First-principles data

MACE-MPA-0 (machine-learned potential) predicts that LaRuIrGa₂ (I4̄m2) has a heat of formation of -0.61 eV per atom.
r2SCAN meta-GGA gives Y₂ZrCo₂ (Immm) a heat of formation of -0.09 eV per atom.
MACE-MPA-0 (machine-learned potential) gives Mn₂₃C₆ (Fm3̄m) a heat of formation of -0.18 eV per atom.
PET-OMat-S (machine-learned potential) predicts that Cd₄Hg₄TeS₇ (P1) has a heat of formation of -0.36 eV per atom.
HSE06 hybrid DFT gives Rh₄CoNi₅ (C2/m) (remark: doubtful: it includes the strain energy of another functional's geometry) a heat of formation of -0.13 eV per atom.
DFT (PBEsol) gives Sn₆Te₃SeS₄ (P1) a heat of formation of -0.33 eV per atom.
DFT (PBEsol) gives RhCu₈ (I4/mmm) a heat of formation of 0.02 eV per atom.
mBEEF predicts that Mg₃MnSn₂Br₁₈ (P1̄) (remark: doubtful: it includes the strain energy of another functional's geometry) has a heat of formation of -1.03 eV per atom.
PET-OMAD-S (machine-learned potential) predicts that La₂Ir₂AlGa₂ (Cm) has a heat of formation of -0.77 eV per atom.
DFT-LDA predicts that Ca2Pt2In3Sn (Cm) (remark: doubtful: it includes the strain energy of another functional's geometry) has a heat of formation of -0.76 eV per atom.
DFT (PBEsol) predicts that B₄P₃As (P3m1) has a heat of formation of -0.31 eV per atom.
MS-PBEl gives Ag₄CuIn (Amm2) (remark: doubtful: it includes the strain energy of another functional's geometry) a heat of formation of 0.04 eV per atom.
DFT-LDA predicts that Mn₂SSe₂ (R3̄m) has a heat of formation of -0.37 eV per atom.
r2SCAN meta-GGA predicts that Ni₄CuSe₈ (F4̄3m) has a heat of formation of -0.32 eV per atom.
SevenNet-0 (machine-learned potential) gives Cd₅OS₄ (I4̄m2) a heat of formation of -0.69 eV per atom.
DFT (PBEsol) gives HfCoPt2 (I4/mmm) a heat of formation of -0.76 eV per atom.